Simulation summary

In₆AlAs₇ in R3m, rhombohedral, lattice fixed to that of In₆AlSb₇
functional: r²SCAN
mean NN distance: 2.789 Å
average nearest-neighbor distance at the 4-coordinate As site: 2.816 Å

h-TiAl₂, under biaxial strain of +2.25% in the (100) plane, other dimensions fixed
functional: r²SCAN
mean NN distance: 2.752 Å
minimum first-shell distance around Al: 2.729 Å
longest Al bond length in the first coordination shell: 2.954 Å

WCo₄Rh₄ in Cm, monoclinic, under biaxial strain of +2% in the (100) plane, other dimensions fixed
functional: GGA-PBEsol
mean NN distance: 2.583 Å
minimum first-shell distance around Rh: 2.579 Å
longest Rh bond length in the first coordination shell: 2.723 Å

MoPt2Se5Te in Cm, +1.5% uniaxial strain along [010], other dimensions held
functional: r2SCAN+rVV10
mean NN distance: 2.485 Å
minimum first-shell distance around Mo: 2.385 Å
longest Mo bond length in the first coordination shell: 3.084 Å

YSc₂AlN₄ in C2/m, monoclinic, under biaxial strain of +2% in the (010) plane, other dimensions fixed
functional: r²SCAN
mean NN distance: 2.214 Å
minimum first-shell distance around Sc: 2.198 Å
longest Sc bond length in the first coordination shell: 2.435 Å

Ba4Hf3S10 in I4/mmm, +3.6% shear strain between [100] and [001]
functional: r²SCAN
mean NN distance: 2.673 Å
minimum first-shell distance around Ba: 3.126 Å
longest Ba bond length in the first coordination shell: 3.629 Å

YTaO₄ in P2/c, monoclinic, lattice fixed to that of TiTaO₄
functional: r²SCAN
mean NN distance: 1.921 Å
average nearest-neighbor distance at the 6-coordinate Y site: 2.238 Å

Zr₃W₃Ir₂ in Pmm2, orthorhombic, lattice fixed to that of Zr₃Nb₃Ir₂
functional: r²SCAN
mean NN distance: 2.681 Å
average nearest-neighbor distance at the 14-coordinate W site: 3.059 Å

Sc2AlSb in Cmcm, on the lattice of Sc2SnSb
functional: r²SCAN
mean NN distance: 2.853 Å
average nearest-neighbor distance at the 9-coordinate Al site: 2.955 Å

Sc₂Ni₄AlSi₃ in P4̄m2, tetragonal, +2.25% shear deformation between [110] and [001]
functional: r²SCAN
mean NN distance: 2.373 Å
minimum first-shell distance around Si: 2.200 Å
longest Si bond length in the first coordination shell: 2.336 Å

Mn₂Hf₃Si₄ in C2/m, monoclinic, under biaxial strain of +2.25% in the (001) plane, other dimensions fixed
functional: r²SCAN
mean NN distance: 2.436 Å
minimum first-shell distance around Mn: 2.271 Å
longest Mn bond length in the first coordination shell: 2.356 Å

CdZnS₂ in P4̄m2, tetragonal, under biaxial strain of +1.6% in the (110) plane, other dimensions fixed
functional: GGA-PBEsol
mean NN distance: 2.429 Å
minimum first-shell distance around Cd: 2.532 Å
longest Cd bond length in the first coordination shell: 2.537 Å